Formula  Space group  Case  Functional  Result
BaPd2Ga  No. 166  -  SevenNet-0 (machine-learned potential)  ΔEf -0.71 eV/atom
Mg3Y3Ir2Au  -  (10-10)-cut slab, thickness t ≈ 13 Å (ordered-cell indices), Sc substitution at the outermost Y sites  HSE12s  average DOS within approximately ±0.2 eV of the Fermi level 0.544 states/eV per atom